In4NP3 [P3m1], (11-20) surface, 8.0 Å film / PBEsol+D3 / valence band maximum below the vacuum level 5.25 eV